Task: estimate the PET-OMat-S (machine-learned potential) result for MnRuAuAl [F-43m] (remark: without LO-TO splitting).
Answer: highest phonon wavenumber at q = 0 (without LO–TO splitting) 256 cm⁻¹